{"formula": "intermetallic Y3Rh2Cd3", "sg": "P-62m", "xc": "r²SCAN", "atomic volume [Å³/atom]": 22.5}
{"formula": "intermetallic YNiGa", "sg": "Pnma", "case": "(101) face", "xc": "RPBE", "RPBE ΔE_ads(*H) [eV]": -0.71, "adsorption energy of CO calculated with the RPBE functional [eV]": -1.808, "ΔE(*H) − ΔE(*CO) (GGA-RPBE) [eV]": 1.10}